First-principles data

When (NH4)2SO4 (Pnma) is measured, the density is 1.8 g/cm³ (298 K).
Task: estimate the r²SCAN+rVV10 result for orthorhombic (NH4)2SO4 (space group Pnma).
Answer: E_hull 6 meV atom⁻¹, cohesive energy Ec 3.76 eV/atom and density ρ 1.82 g/cc

Task: estimate the r²SCAN+U+rVV10 result for trigonal Cs2CaMnBr6 (space group P-3m1).
Answer: hole effective mass in the ab plane 1.4 m_e and hole effective mass along the c axis 39 m_e

Task: estimate the r²SCAN result for Ca2Zn4GaAl3 (space group P-4m2).
Answer: ρλ along the worst axis 13.7 ×10⁻¹⁶ Ω m²

Task: estimate the r²SCAN result for cubic Rh7Zn (space group Fm-3m).
Answer: ε2 at 3 eV excluding the intraband (Drude) term 13 and ε2 at 5 eV excluding the intraband (Drude) term 4.8

Task: estimate the r²SCAN result for monoclinic ZrAs2O7 (space group P2_1/c).
Answer: shear modulus of elasticity 25.6 GPa, modulus of elasticity in tension 50.5 GPa, Poisson's coefficient ν -0.01, density ρ 3.67 g/cc, K 15.2 GPa and AU 2.2

Q: What does r²SCAN shifted to the HSE06 gap give for monoclinic KTa(AsO4)2 (space group C2/m)?
A: The long-wavelength index of refraction is 1.74, the high-frequency dielectric constant ε∞ is 3.02, the refractive index n (λ = 589 nm) is 1.77, the optical birefringence (λ → ∞) is 0.040, the birefringence at a wavelength of 589 nm is 0.040 and the Abbe number Vd is 36.

Task: estimate the r²SCAN result for tetragonal RuRhPdPt (space group P4mm).
Answer: bare conduction-electron plasma energy Ep 6.75 eV, minimum Drude plasma frequency over polarization directions 5.51 eV, plasmonic figure of merit −ε′/ε″ at 633 nm 1.0, solar energy absorption of an opaque layer 19 %, visible transmittance T_vis at a film thickness of 10 nm 11 % and hyperbolic bandwidth 0.00 eV

Q: What does r²SCAN+rVV10 give for triclinic C10H8F3LiN4O (space group P-1)?
A: The elastic stiffness constant C11 is 21.1 GPa, the elastic stiffness constant C12 is 12.3 GPa, the elastic stiffness constant C13 is 11.2 GPa, the elastic stiffness constant C22 is 44.1 GPa, the elastic stiffness constant C23 is 10.0 GPa and the elastic stiffness constant C33 is 19.1 GPa.